compound & symmetry & system & observed & theory & remark & E_surf [J m⁻²] \\
\hline
Mo(001) & - & 6.3 Å film & Mo (bcc, Im-3m): mean surface energy 2.2 J/m² & RPBE & doubtful: it includes the strain energy of another functional's geometry & 3.07 \\
TiW3 & Cmmm & (010) surface, 9.0 Å film & - & PBE & doubtful: it includes the strain energy of another functional's geometry & 2.93 \\